- HfTiZr2O8 (space group C222), neutral O vacancy (next to 1 Ti and 2 Zr), 36-atom cell, from the pure elements: r2SCAN+D3(BJ)-ATM (remark: doubtful: it includes the strain energy of another functional's geometry) E_f 6.29 eV
- PbGeO3 (space group R-3c), neutral Pb-on-Ge antisite, 40-atom cell, from the pure elements: PBE (remark: doubtful: it includes the strain energy of another functional's geometry) E_f 4.42 eV